The band of the umbrella of CH3 bonded to Si (2 modes per cell) at the reacting site after the step O-H* + SiMe3(NEt2) → O-SiMe2(NEt2)* + CH4 on amorphous SiO₂ surface with 4.1 OH groups per nm² (simulation cell of 1.5 nm²) was studied in DFT (PBEsol) (remark: not checked against measurements; one small patch, and a learned potential made the glass; the product may have lower forms), where its infrared intensity (per cell, field normal to the surface) equals 33 km/mol.